Computed values

Formula; Method; Calculated minimum direct band gap [eV]; experiment
beta-PbF₂; GW (G0W0 from LDA); 6.875; band gap = 5.0 eV (CaF2 type, approximate)